First-principles data

ZnTiF6 in P-31c, trigonal, point defect V_Ti^{0}, 48-atom cell, μ_i = μ_i(pure element)
functional: DFT (PBEsol)
formation energy: 20.40 eV

Ba2Ti5O9 in P4/mmm, tetragonal, point defect V_Ti^{0} (6-fold site), 32-atom cell, μ_i = μ_i(pure element)
functional: MS-PBEl
remark: doubtful: it includes the strain energy of another functional's geometry
formation energy: 7.65 eV

Zr2TiPtSi4 in Pm, monoclinic, point defect Zr_Ti^{0}, 32-atom cell, μ_i = μ_i(pure element)
functional: SevenNet-l3i5 (machine-learned potential)
formation energy: 0.01 eV

Cs3Rb2CuSb2 in R-3m, rhombohedral, point defect V_Sb^{0}, 32-atom cell, μ_i = μ_i(pure element)
functional: DFT (PBEsol)
formation energy: 3.43 eV

SrPdF6 in R-3, rhombohedral, point defect H_i^{0}, 32-atom cell, μ_i = μ_i(pure element)
functional: hybrid DFT (HSE06)
remark: doubtful: it includes the strain energy of another functional's geometry
formation energy: -1.17 eV

MgCd6ZnSe8 in I-4m2, tetragonal, point defect O_i^{0}, 32-atom cell, μ_i = μ_i(pure element)
functional: DFT (LDA)
remark: doubtful: it includes the strain energy of another functional's geometry
formation energy: -0.85 eV

Hf3TiNbN5 in R3m, rhombohedral, point defect V_Hf^{0} (site 1 of 3), 40-atom cell, μ_i = μ_i(pure element)
functional: DFT (r2SCAN)
remark: doubtful
formation energy: 1.71 eV

ScInO3 in R3, rhombohedral, point defect V_O^{0} (site 2 of 2), 40-atom cell, μ_i = μ_i(pure element)
functional: hybrid DFT (HSE06)
formation energy: 4.05 eV

La6YS8 in I4/mmm, tetragonal, point defect Y_La^{0}, 30-atom cell, μ_i = μ_i(pure element)
functional: DFT (LDA)
remark: doubtful: it includes the strain energy of another functional's geometry
formation energy: 0.44 eV

HfTiCu2Ge4 in P4mm, tetragonal, point defect V_Hf^{0}, 32-atom cell, μ_i = μ_i(pure element)
functional: optPBE-vdW
remark: doubtful: it includes the strain energy of another functional's geometry
formation energy: 2.94 eV

Y2ScN3 in Cmc2_1, orthorhombic, point defect V_Y^{0}, 36-atom cell, μ_i = μ_i(pure element)
functional: DFT (PBEsol)
formation energy: 9.02 eV

CoPdNi5 in I4mm, tetragonal, point defect Pd_Ni^{0} (site 5 of 5), 35-atom cell, μ_i = μ_i(pure element)
functional: DFT (PBEsol)
formation energy: 0.17 eV

InGaPAs in R3m, neutral Ga vacancy (site 4 of 4), 48-atom cell, from the pure elements
functional: DFT (PBEsol)
remark: doubtful
formation energy: 3.41 eV

RuIr3O8 in R-3, rhombohedral, point defect V_Ir^{0}, 24-atom cell, μ_i = μ_i(pure element)
functional: MACE-MPA-0 (machine-learned potential)
formation energy: 2.16 eV

Cs2AgCuO4 in Amm2, orthorhombic, point defect V_Cu^{0}, 32-atom cell, μ_i = μ_i(pure element)
functional: hybrid DFT (HSE06)
remark: doubtful: it includes the strain energy of another functional's geometry
formation energy: 5.20 eV

Nb4NiInC2 in P-6m2, hexagonal, point defect Nb_i^{0}, 32-atom cell, μ_i = μ_i(pure element)
functional: r2SCAN+rVV10
formation energy: 7.66 eV

AgCd3PS6 in Cc, monoclinic, point defect Li_i^{0}, 44-atom cell, μ_i = μ_i(pure element)
functional: DFT (PBEsol)
formation energy: -0.70 eV

Sc2Co3Al in R-3m, neutral Co-on-Al antisite, 24-atom cell, from the pure elements
functional: DFT (r2SCAN)
remark: doubtful: the cells may be in different spin or electronic states, so their differences needn't come from the stated change
formation energy: -1.00 eV

Sc2HfSiO7 in Cm, monoclinic, point defect V_O^{0} (site 2 of 5), 44-atom cell, μ_i = μ_i(pure element)
functional: SevenNet-0 (machine-learned potential)
formation energy: 6.84 eV

ScBiSb2Se6, point defect V_Se^{0} (site 6 of 6) in a sheet, 20-atom cell, μ_i = μ_i(pure element)
functional: hybrid DFT (HSE06)
remark: doubtful: it includes the strain energy of another functional's geometry
formation energy: 1.76 eV

HfMnIrRh in F-43m, cubic, point defect Hf_Rh^{0}, 32-atom cell, μ_i = μ_i(pure element)
functional: DFT (r2SCAN)
formation energy: 2.51 eV

CdZrF6 in Fm-3m, neutral Cd-on-Zr antisite, 32-atom cell, from the pure elements
functional: DFT (r2SCAN)
formation energy: 14.17 eV

Ag2Cu3NiSn2 in Pm, monoclinic, point defect Cu_Ag^{0} (next to 2 Ag, 6 Cu and 4 Sn), 32-atom cell, μ_i = μ_i(pure element)
functional: hybrid DFT (HSE06)
remark: doubtful: it includes the strain energy of another functional's geometry
formation energy: -0.28 eV

RbLiZnSe2 in I-4m2, tetragonal, point defect V_Zn^{0}, 25-atom cell, μ_i = μ_i(pure element)
functional: PBEsol+D3(BJ)
remark: doubtful: it includes the strain energy of another functional's geometry
formation energy: 3.32 eV